Computed values

Sr3Nb4O12 [Im-3] / r2SCAN+rVV10 / bulk modulus: 188 GPa
KCeS2 [R-3m, #166] / r²SCAN / bulk modulus: 41 GPa
BaCaGa4O8 [Imm2, #44] / r2SCAN+rVV10 / bulk modulus: 96 GPa
Sr2AgGe3 [Fmmm] / r²SCAN / bulk modulus: 54 GPa
ScAg4 [I4/m, #87] / r²SCAN / bulk modulus: 103 GPa
TaCoSi [Pnma, #62] / r²SCAN / bulk modulus: 253 GPa
Pd3CdPbS2 [R-3m, #166] / r²SCAN / bulk modulus: 66 GPa
Nb10Ge7 [P-31m] / r²SCAN / bulk modulus: 186 GPa
TlSr7Mg16O24 [Fmmm] / r²SCAN / bulk modulus: 121 GPa
L10 manganese aluminum / r²SCAN / bulk modulus: 97 GPa
WCr [Cmmm, #65] / r²SCAN / bulk modulus: 218 GPa
La5In2Bi2 [Cmce] / r²SCAN / bulk modulus: 47 GPa